{"formula": "amorphous InGaZnO4 with a low mass density of 5.24 g cm⁻³", "case": "Zn atom (bonded to 4 O; 3.08 Å from the defect) at interstitial H (charge +1; as a hydroxyl; nearest metals Zn at 2.6 Å, In at 2.6 Å, In at 2.7 Å, Zn at 2.9 Å and Zn at 3.1 Å)", "xc": "r²SCAN", "remark": "not checked against measurements; a learned potential made the glass; without the cell's charged background, about 0.2 eV higher per unit of positive charge; with the core hole its sign may differ", "Zn 1s binding energy shift in the initial-state approximation, relative to the Zn mean in the pristine film [eV]": -0.34, "initial-state Zn 1s core-level binding energy shift relative to the same atom in the defect-free structure [eV]": 0.10}